Computed values

A neutral Sc-on-Au antisite (4-fold site) in intermetallic SrMg₂ScAu₄ [R3̄m, rhombohedral] (32-atom cell) was studied in SOGGA, where its DOS within ~0.4 eV of E_F equals 0.570 states/eV per atom.